First-principles data

Formula & System & Method & Remark & Initial-state Bader charge of W (no core hole) [e] & QTAIM charge of W in the presence of the core hole, including the hole's charge [e] \\
\hline
bare W(110) & surface W atom (bonded to 10 W, and to N of the adsorbate; 0.1 Å above the adsorbate-free surface's top heavy atom; one of 2 alike) beside the adsorbed product of the step SiH3(NiPr2) → SiH3* + NiPr2*, coverage 0.88 per nm² & r²SCAN on r²SCAN+rVV10 geometries & the product may have lower forms & 0.27 & -0.30 \\